DD-PBE0 on HSE06 geometries gives interstitial Co in diamond cubic Si (Fd-3m) (charge +1, spin 1, about Td symmetry, nucleus: Si with 4 Si at 2.35 to 2.36 Å, 4.73 Å from the atom with the most spin, mean of 4 alike) an atomic spin population (Voronoi partitioning) of -0.001 electrons.